First-principles data

| Crystal | Space group | System | Method | Remark | Mean atomic volume [Å^3/atom] |
|---|---|---|---|---|---|
| C₂₀H₁₂F₂N₄O₄ | C2/c, No. 15 | +1.5% biaxial strain in the (100) plane | MACE-MPA-0+D3(BJ) (machine-learned potential) | doubtful: it relaxed to a cell whose proportions differ from the given one's by over 8% | 10.5 |